HSE06 hybrid DFT predicts that B on Si's site next to C on Si's site in 4H-SiC in P63mc (4H polytype, charge 0, spin 1/2, on the quasi-cubic site of Si and the quasi-cubic site of Si, about C1 symmetry, nucleus: C with 4 C at 1.57 to 1.67 Å, part of the defect, 1.57 Å from the atom with the most spin) has an A_iso(¹³C) of -23.9 MHz, a b(¹³C) (where A∥ = a + 2b) of 0.65 MHz, a spin-up minus spin-down electron count in the atom's Voronoi cell of -0.009 electrons, a site-projected net spin of s character (PAW sphere) of -0.004 electrons and a local p-channel spin population (PAW-sphere projection) of -0.015 electrons.